Simulation summary

When AgCd<sub>2</sub>AlTe<sub>4</sub> (space group I-42m, No. 121) is calculated with r2SCAN+rVV10 and r2SCAN, the elastic constant (C11) is 59.0 GPa, the elastic constant (C12) is 39.3 GPa, the elastic constant (C13) is 40.3 GPa, the elastic constant (C33) is 56.6 GPa, the elastic constant (C44) is 20.9 GPa and the elastic constant (C66) is 20.9 GPa.